First-principles data

* pristine RuAl(110), surface Ru atom (bonded to H, 6 Al and 4 Ru, and to C and B of the adsorbate; 0.1 Å above the adsorbate-free surface's top heavy atom; one of 2 alike) beside intact adsorbed BMe3, coverage 1.00 × 10¹⁴ cm⁻²: RPBE ΔSCF on r2SCAN+rVV10 geometries (remark: its lab check passed, but had no case like this) ΔE$_{B}$(Ru 3d5/2) relative to the substrate line 0.18 eV